Simulation summary

one N atom replacing one O atom in a-InGaZnO₄ at a reduced density of 5.53 g/cm³, at an O site originally bonded to Zn at 1.82 Å, Ga at 1.90 Å, In at 2.21 Å, In at 2.49 Å
functional: DFT-HSE06
remark: a learned potential made the glass; not checked against measurements, and a related check on crystals missed; a single hole may be bound too weakly; one site in one model
effective U parameter (correlation energy): 0.57 eV

interstitial O near the a-Al₂O₃/a-InGaZnO₄ interface, 0.8 Å into the amorphous InGaZnO4 from interface 1, bonded to 1 O at charge +2, bonded to 1 Al + 1 Ga + 1 Zn at charge -2
functional: DFT-r2SCAN
remark: one site in one model; includes a wider rearrangement of the stack; the defect moves or rebonds away from this site; not converged with the cell's size; the same calculation in HSE06 missed its lab check
effective correlation energy U_eff at charge state 0: -0.17 eV
effective correlation energy U_eff at charge state -1: -0.29 eV

an O vacancy near the interface of amorphous HfO2 on amorphous InGa3Zn2O8, 0.7 Å into the amorphous InGa3Zn2O8 from interface 1, at a site bonded to 1 Ga + 1 Hf + 1 Zn
functional: TASK
remark: one site in one model; a nearby site is lower; a lower state of another sort isn't counted; includes a wider rearrangement of the stack; not converged with the cell's size; a lower structure may be missing; the same calculation in HSE06 missed its lab check
effective correlation energy U_eff at charge state +1: -1.35 eV

vacant Si site near the boundary between HfO₂ and a Si(001) substrate, 0.3 Å into the Si from interface 1, the upper (001) face of Si against HfO2, at a site bonded to 2 O + 2 Si
functional: DFT-HSE06
remark: one site in one model; includes a wider rearrangement of the stack; not converged with the cell's size; this method missed its lab check
effective correlation energy U_eff at charge state -1: -0.62 eV
effective correlation energy U_eff at charge state -2: 0.75 eV

interstitial hydrogen near the SiO₂-on-Si₀.₇₅Ge₀.₂₅(110) interface, Si₀.₇₅Ge₀.₂₅ strained to Si, 0.1 Å into the Si0.75Ge0.25 from interface 2, bonded to 1 O at charge +1, bonded to 1 Si at charge -1
functional: DFT-r2SCAN
remark: one site in one model; its depth differs with its charge; the same calculation in HSE06 missed its lab check
effective correlation energy U_eff at charge state 0: -0.39 eV

(O₂)_i in amorphous In–Ga–Zn–O (In:Ga:Zn = 2:1:1), at a site beside a void where it rests at charge 0 as a triplet O2 molecule, with O bonded to In at 2.43 Å, and O bonded to no metal
functional: DFT-r2SCAN
remark: a learned potential made the glass; not checked against measurements, and a related check on crystals missed; one site in one model
effective U parameter (correlation energy): 0.44 eV

Si₂N₂O/Si(001) interface with a nearby oxygen vacancy, 1.8 Å into the amorphous Si2N2O from interface 2, at a site bonded to 2 Si
functional: TASK
remark: one site in one model; a lower state of another sort isn't counted; the same calculation in HSE06 missed its lab check
effective correlation energy U_eff at charge state +1: 0.63 eV

vacant Si site near the SiO₂/4H-SiC interface, SiO₂ on both polar faces, 5.8 Å into the 4H-SiC from interface 1, the Si face, (0001), of 4H-SiC against SiO2, at a site bonded to 4 C
functional: TASK
remark: one site in one model; the defect moves or rebonds away from this site; the same calculation in HSE06 missed its lab check
effective correlation energy U_eff at charge state +1: 0.68 eV
effective correlation energy U_eff at charge state 0: -0.34 eV
effective correlation energy U_eff at charge state -1: 0.54 eV

nitrogen substituting for oxygen in amorphous indium gallium zinc oxide (In:Ga:Zn = 10:1:1), mean over 3 sites with 3 In around the replaced O
functional: DFT-HSE06
remark: a learned potential made the glass; not checked against measurements, and a related check on crystals missed; a single hole may be bound too weakly
effective U parameter (correlation energy): 0.57 eV

Si dangling bond (three Si back bonds) near the interface of Al₂O₃/SiO₂/Si(001), 0.7 Å into the Si from interface 4, the lower (001) face of Si against SiO2
functional: TASK
remark: one site in one model; the same calculation in HSE06 failed its lab check
effective correlation energy U_eff at charge state 0: 1.01 eV

N on O's site in amorphous In-Ga-Zn oxide (In:Ga:Zn = 1:3:2), at an O site originally bonded to Ga at 1.85 Å, In at 2.09 Å, In at 2.09 Å
functional: DFT-HSE06
remark: a learned potential made the glass; not checked against measurements, and a related check on crystals missed; a single hole may be bound too weakly; one site in one model
effective U parameter (correlation energy): -0.19 eV

an interstitial O2 molecule in amorphous In-Ga-Zn oxide (In:Ga:Zn = 3:2:1), at a site beside a void where it rests at charge 0 as a triplet O2 molecule, with O bonded to no metal, and O bonded to no metal
functional: HSE06 (relaxed in HSE06)
remark: a learned potential made the glass; not checked against measurements, and a related check on crystals missed; one site in one model
effective U parameter (correlation energy): 0.22 eV

Si dangling bond (three Si back bonds) near the interface of Hf₀.₅Zr₀.₅O₂/SiO₂/Si(001), 0.6 Å into the Si from interface 1, the upper (001) face of Si against SiO2
functional: HISS
remark: one site in one model; the same calculation in HSE06 failed its lab check
effective correlation energy U_eff at charge state 0: 1.10 eV

O-site N in amorphous In-Zn mixed oxide ([In]:[Zn] = 1:2), at an O site originally bonded to In at 2.11 Å, In at 2.13 Å, In at 2.26 Å, In at 2.32 Å
functional: DFT-r2SCAN
remark: a learned potential made the glass; not checked against measurements, and a related check on crystals missed; a single hole may be bound too weakly; one site in one model; includes a lasting rearrangement of the glass
effective U parameter (correlation energy): -0.63 eV

oxygen vacancy near the Al₂O₃/GaN(0001) interface, 1.1 Å into the amorphous Al2O3 from interface 2, the N face, (000-1), of GaN against Al2O3, at a site bonded to 3 Al
functional: DFT-HSE06
remark: one site in one model; a nearby site is lower; a lower state of another sort isn't counted; the defect moves or rebonds away from this site; a lower structure may be missing; this method missed its lab check
effective correlation energy U_eff at charge state +1: 0.20 eV

nitrogen substituting for oxygen in amorphous indium gallium zinc oxide (In:Ga:Zn = 5:1:6), at an O site originally bonded to Zn at 1.97 Å, In at 2.05 Å, In at 2.12 Å, Zn at 2.33 Å
functional: DD-PBE0
remark: a learned potential made the glass; not checked against measurements, and a related check on crystals missed; a single hole may be bound too weakly; one site in one model
effective U parameter (correlation energy): -0.06 eV

Si dangling bond (backed by three Si) near the interface of HfO2/SiO2 on Si(001) (model 2), 0.8 Å into the Si from interface 1, the upper (001) face of Si against SiO2
functional: TASK
remark: one site in one model; the same calculation in HSE06 failed its lab check
effective correlation energy U_eff at charge state 0: 0.80 eV

oxygen vacancy near the Al₂O₃/Al₀.₂₅Ga₀.₇₅N(0001) interface, 1.1 Å into the amorphous Al2O3 from interface 2, the N face, (000-1), of Al0.25Ga0.75N against Al2O3, at a site bonded to 3 Al
functional: DFT-r2SCAN
remark: one site in one model; the defect moves or rebonds away from this site; the same calculation in HSE06 missed its lab check
effective correlation energy U_eff at charge state 0: 2.35 eV

titanium on the hafnium site near the interface of a-HfO₂ on a-SiO₂, 0.4 Å into the amorphous HfO2 from interface 2, at a site bonded to 7 O
functional: DFT-HSE06
remark: one site in one model; not converged with the cell's size; this method missed its lab check
effective correlation energy U_eff at charge state -1: 1.48 eV

interstitial H near the Si(001)/Si₄O₅N₂ interface, 1.3 Å into the Si from interface 1, bonded to 1 Si at charge +1, bonded to 1 Si at charge -1
functional: DFT-HSE06
remark: one site in one model; includes a wider rearrangement of the stack; a lower state of another sort isn't counted; not converged with the cell's size; its depth differs with its charge; this method missed its lab check
effective correlation energy U_eff at charge state 0: -1.49 eV

an interstitial O2 molecule in amorphous Ga2O3, mean over sites beside voids
functional: DD-PBE0
remark: a learned potential made the glass; not checked against measurements, and a related check on crystals missed
effective U parameter (correlation energy): -0.26 eV

self-trapped holes (a peroxide at charge +2) in amorphous In-Ga-Zn oxide (In:Ga:Zn = 3:1:2), on atoms within a few Å of an O site at the top of the valence band, originally bonded to Zn at 1.96 Å, In at 2.05 Å, In at 2.07 Å
functional: DD-PBE0
remark: a learned potential made the glass; not checked against measurements, and a related check on crystals missed; a single hole may be bound too weakly; one site in one model
effective U parameter (correlation energy): -0.51 eV

V_O near the a-ZrO₂/a-Al₂O₃ interface, 5.6 Å into the amorphous ZrO2 from interface 2, at a site bonded to 3 Zr
functional: HISS
remark: one site in one model; a nearby site is lower; a lower state of another sort isn't counted; the defect moves or rebonds away from this site; includes a wider rearrangement of the stack; not converged with the cell's size; a lower structure may be missing; the same calculation in HSE06 missed its lab check
effective correlation energy U_eff at charge state +1: 0.77 eV

self-trapped holes (peroxide, charge state +2) in amorphous In-Zn-O (In:Zn = 5:1), on atoms within a few Å of an O site at the top of the valence band, originally bonded to Zn at 1.87 Å, Zn at 1.88 Å, In at 2.07 Å
functional: DFT-r2SCAN
remark: a learned potential made the glass; not checked against measurements, and a related check on crystals missed; a single hole may be bound too weakly; one site in one model; the holes would rather be in the valence band
effective U parameter (correlation energy): 0.14 eV

interstitial O in amorphous In-Ga-Zn-O with an In:Ga:Zn atomic ratio of 4:1:1, at a site where it rests at charge 0 as a peroxide ion, with O bonded to Ga at 1.89 Å, In at 2.26 Å, and O bonded to Zn at 1.98 Å, In at 2.21 Å, Ga at 2.21 Å
functional: DFT-HSE06
remark: a learned potential made the glass; not checked against measurements, and a related check on crystals missed; a single hole may be bound too weakly; one site in one model; includes a lasting rearrangement of the glass
effective U parameter (correlation energy): 0.20 eV

O dangling bond (backed by one Al) near the interface of amorphous Al₂O₃ on monolayer WSe₂, 1.0 Å into the amorphous Al2O3 from interface 2
functional: HSE06+D3(BJ)
remark: one site in one model; a nearby site is lower; a lower state of another sort isn't counted; the defect moves or rebonds away from this site; not converged with the cell's size; this method missed its lab check
effective correlation energy U_eff at charge state 0: -0.47 eV

near-interface Al dangling bond back-bonded to three N for Si₃N₄ on polar Al₀.₂₅Ga₀.₇₅N faces, 0.7 Å into the Al0.25Ga0.75N from interface 1, the metal face, (0001), of Al0.25Ga0.75N against Si3N4
functional: HISS
remark: one site in one model; the same calculation in HSE06 failed its lab check on Si and SiC
effective correlation energy U_eff at charge state 0: 0.99 eV

vacant Si site near the boundary between SiO₂ and a Si(110) substrate, 2.9 Å into the Si from interface 1, at a site bonded to 4 Si
functional: DFT-r2SCAN
remark: one site in one model; a nearby site is lower; a lower state of another sort isn't counted; the same calculation in HSE06 missed its lab check
effective correlation energy U_eff at charge state 0: 0.64 eV
effective correlation energy U_eff at charge state -1: 0.32 eV

interstitial O in amorphous In2O3, at a site where it rests at charge 0 as a peroxide ion, with O bonded to In at 2.13 Å, In at 2.32 Å, and O bonded to In at 2.18 Å, In at 2.20 Å, In at 2.47 Å
functional: DD-PBE0
remark: a learned potential made the glass; not checked against measurements, and a related check on crystals missed; a single hole may be bound too weakly; one site in one model
effective U parameter (correlation energy): 0.25 eV

nitrogen substituting for oxygen in amorphous indium gallium zinc oxide (In:Ga:Zn = 3:1:1), at an O site originally bonded to Zn at 2.07 Å, In at 2.12 Å, In at 2.16 Å, In at 2.22 Å
functional: DFT-r2SCAN
remark: a learned potential made the glass; not checked against measurements, and a related check on crystals missed; a single hole may be bound too weakly; one site in one model
effective U parameter (correlation energy): -0.25 eV

N on O's site in amorphous In-Ga-Zn oxide (In:Ga:Zn = 1:4:1), at an O site originally bonded to Zn at 1.96 Å, Zn at 1.98 Å, Ga at 2.02 Å, In at 2.17 Å
functional: DFT-r2SCAN
remark: a learned potential made the glass; not checked against measurements, and a related check on crystals missed; a single hole may be bound too weakly; one site in one model; includes a lasting rearrangement of the glass
effective U parameter (correlation energy): -0.36 eV

interstitial O near the interface of amorphous SiO2 on amorphous InGaZnO4, 1.6 Å into the amorphous SiO2 from interface 2, bonded to 2 O at charge +2, bonded to 2 Si at charge -2
functional: DFT-HSE06
remark: one site in one model; the defect moves or rebonds away from this site; not converged with the cell's size; this method missed its lab check
effective correlation energy U_eff at charge state -1: -0.60 eV